DFT results

[r2SCAN+rVV10] Ca6Si2N (space group Fm-3m): density ρ = 2.36 g/cm3, E_hull (compound itself excluded from the hull) = 18 meV per atom, cohesive energy = 3.75 eV/atom
[PBEsol+DMFT at 600 K with a fixed double counting] Cr2IrO6 (space group P42/mnm), double counting: fixed, bands: pbesol, kelvin: 600: share of the density of states projected onto magnetic ions at the poorer gap edge in dynamical mean-field theory (0 if there is no gap or a wide band sets it) = 0.00 %